Calculated properties

Formula & Space group & Functional & Result \\
\hline
Zr2VAuN & P4/mmm & r²SCAN & V spin moment magnitude (with SOC) 1.52 μB \\
Ag2HgCdF8 & F222 & r²SCAN & Ag spin moment magnitude (with SOC) 0.57 μB; total spin magnetic moment with spin-orbit coupling 1.98 μB per formula unit \\
NpOsPN & P4/nmm & r²SCAN & Np spin moment magnitude (with SOC) 2.44 μB; N spin moment magnitude (with SOC) 0.20 μB; total spin magnetic moment with spin-orbit coupling 2.69 μB per formula unit \\
K2MgPuS4 & P2/m & r²SCAN & Pu spin moment magnitude (with SOC) 3.80 μB; total spin magnetic moment with spin-orbit coupling 3.85 μB per formula unit \\
ReH$_{2}$Br$_{6}$ & P2$_{1}$/c & r2SCAN+rVV10 & Re spin moment magnitude (with SOC) 1.76 μB \\
SrCoNpO$_{5}$ & C2/c & r2SCAN+U & Co spin moment magnitude (with SOC) 2.45 μB; Np spin moment magnitude (with SOC) 1.01 μB; total spin magnetic moment with spin-orbit coupling 3.94 μB per formula unit \\
Rb$_{2}$BiPuSe$_{4}$ & P2/m & r2SCAN+rVV10 & Pu spin moment magnitude (with SOC) 4.65 μB \\
FrYbCuS3 & Cmcm & r2SCAN+rVV10 & Yb spin moment magnitude (with SOC) 0.60 μB; Cu spin moment magnitude (with SOC) 0.32 μB; S spin moment magnitude (with SOC) 0.14 μB \\